Simulation summary

At the rev-vdW-DF2 level, atomic H adsorbed on TiN(111), with a full layer of F in the places of the next N (coverage 1.08 per nm²) (remark: not checked against measurements; an idealized termination; a bond of the surface opens) shows an E_slab+ads − E_slab − E_ads,free of -1.38 eV and an adsorption energy referenced to half a gas-phase H2 molecule of 1.05 eV.
At the PBE0-D3(BJ) on r2SCAN+rVV10 geometries level, the reaction Si-O + HF → Si-F + H-O of one molecule with one Si-O bond in x = 1.75 composition of a-SiOₓ modeled by Si40O70 (single reaction site picked for a low TS: breaking bond 1.63 Å, first shell of attacked Si 4 O, first shell of leaving O 2 Si, angle at leaving atom 119°) (remark: barely checked against measurements; the glass is a bond-switching model; probably about 0.2 eV too low, to judge by coupled cluster on molecules; the attacked bond doesn't fully break) shows an energy of the activated complex relative to the free gas and the bare glass of 0.60 eV and an activation barrier ΔE‡ referenced to the molecule's most stable precursor state at the bond of 0.82 eV.
At the transition-state theory on rev-vdW-DF2//r2SCAN+rVV10 level, the etch step CHF3(g) → CHF2 (on 1 Cu) + F (on 3 Cu) (CHF3 breaking its C-F bond) on (100)-oriented copper with a clean surface (lateral cell area of 1.01 nm²) (remark: not checked against measurements) shows a log10 of the reaction rate per free site (s⁻¹) from the gas at 1 Torr and 25 °C of -20.2, a log10 of the reaction rate per free site (s⁻¹) from the gas at 1 Torr and 250 °C of -10.0, a log10 of the reaction rate per free site (s⁻¹) from the gas at 1 Torr and 600 °C of -4.2 and a lg(k/s⁻¹) at 25 °C, reactant already adsorbed of -11.7.
According to PW6B95-D3(BJ)//ωB97X-D3(BJ), the gas-phase reaction Al(CH3CH(CH3)O)(CH3)2 + Si(OH)(OSiH3)3 → Al(OSi(OSiH3)3)(CH3CH(CH3)O)(CH3) + CH4 (second reactant: a molecular model of a lone silanol; surface modeled: silica) (remark: not checked against measurements; the new group bends back onto the metal, which a surface may not allow) has a ΔrH(298 K) of -191.7 kJ/mol.